Simulation summary

[r2SCAN] ScCrMn in I212121: net spin moment = 0.0 μB per atom
[r²SCAN+U+rVV10] triclinic Co2CaKCl8 in P-1, triclinic: average Bader charge of K = 0.90 e, average Bader charge of Ca = 1.61 e, average Bader charge of Co = 1.29 e, average Bader charge of Cl = -0.64 e